Simulation summary

1. Cd2STe (P3m1), +1.5% biaxial strain in the (0001) plane: DFT-PBEsol out-of-plane strain normal to (0001) -1.278 %
2. PtS2 (P-3m1), +1% biaxial strain in the (0001) plane: PBE+D3(BJ) out-of-plane strain normal to (0001) -1.516 %
3. Au5CuSn6 (P-3m1), -1.6% biaxial strain in the (0001) plane: DFT-r2SCAN out-of-plane strain normal to (0001) 1.202 %
4. Li2ZrTeO6 (R3), +0.8% biaxial strain in the (0001) plane: DFT-PBE out-of-plane strain normal to (0001) -0.584 %
5. Fe2InO4 (R-3m), +1.5% biaxial strain in the (0001) plane: DFT-PBEsol out-of-plane strain normal to (0001) -1.528 %
6. MoSeTe (P-6m2), +1.5% biaxial strain in the (0001) plane: PBE+D3(BJ) out-of-plane strain normal to (0001) -0.641 %
7. CrNbS4 (P-6m2), +2.4% biaxial strain in the (0001) plane: rVV10 (remark: doubtful) out-of-plane strain normal to (0001) -1.121 %
8. Ru4Co (R-3m), +1.2% biaxial strain in the (0001) plane: DFT-PBE out-of-plane strain normal to (0001) -0.571 %
9. quartz-type GaPO4, +1% biaxial strain in the (0001) plane: DFT-PBE out-of-plane strain normal to (0001) -0.504 %
10. BiNiO3 (R3c), +1.6% biaxial strain in the (0001) plane: DFT-PBEsol out-of-plane strain normal to (0001) -1.715 %
11. CuIn2GeO6 (P-6m2), -2.4% biaxial strain in the (0001) plane: DFT-r2SCAN out-of-plane strain normal to (0001) 2.902 %
12. CrVO3 (R32), -1% biaxial strain in the (0001) plane: DFT-PBE out-of-plane strain normal to (0001) 1.004 %
13. ordered In0.75Ga0.25Te (P3m1), -1% biaxial strain in the (0001) plane: PBE+D3(BJ) out-of-plane strain normal to (0001) 0.583 %
14. Sc12MnCoTe4 (P-62m), +0.75% biaxial strain in the (0001) plane: DFT-PBEsol out-of-plane strain normal to (0001) -0.591 %
15. VSn4S9Se (P3m1), -2.4% biaxial strain in the (0001) plane: PBE+D3(BJ) out-of-plane strain normal to (0001) 1.940 %
16. Hf3Zr2C2N3 (R3m), +0.8% biaxial strain in the (0001) plane: DFT-PBE out-of-plane strain normal to (0001) -0.484 %